Ag12GaSn3 (space group P4/mmm), neutral silver vacancy defect (site 5 of 5), cell size N_atoms = 32 | r2SCAN | density of states N(E) averaged over approximately EF ± 0.4 eV: 0.316 states/eV per atom